- LaPdIn2 (Cmcm), neutral missing La atom (VLa), La-rich growth conditions: r²SCAN E_f 2.56 eV